DFT results

Crystal, Symmetry, Functional, Bulk elastic modulus [GPa], measured
SiGe7, "P-43m, #215", GFN1-xTB (tight binding), 71, -
CaAl2Ga2O7, "P-1, #2", GGA-PBE, 108, -
ZnAlInSe4, "I-4, #82", LDA, 44, -
ZrNiSi2, Pmn21, SevenNet-0 (machine-learned potential), 148, -
Hf4NbC5, "I4/mmm, #139", PET-OMat-S (machine-learned potential), 242, -
ZrTi2N3, Immm, GGA-PBE, 258, -
rock-salt TaC, "Fm-3m, #225", PET-OMAD-S (machine-learned potential), 307, "bulk modulus 283 GPa (rock salt, single crystal, from measured single-crystal elastic constants)"
zinc-blende GaAs, "F-43m, #216", PET-OMAD-S (machine-learned potential), 64, "bulk modulus 74.8 GPa (single crystal, 300 K, from single-crystal elastic constants)"
InBP2, "R3m, #160", PET-OMat-S (machine-learned potential), 80, -
CdCrTe2, R3m, MACE-MPA-0 (machine-learned potential), 33, -
β-Sn3N4, "P63/m, #176", GGA-PBEsol, 116, "Sn3N4 (γ, spinel, Fd-3m): bulk modulus 149 GPa (equation of state)"
Ge4SSe3, "Pm, #6", rev-vdW-DF2, 30, -
Na9Sb2P, "Immm, #71", GGA-PBEsol, 23, -
zinc-blende GaP, -, GGA-PBE, 78, bulk modulus 88 GPa (zincblende)
Nb2WCN2, "P3m1, #156", GGA-PBE, 329, -
Cs2PtCl5F, "I4mm, #107", PET-MAD-S 1.6 (machine-learned potential), 12, -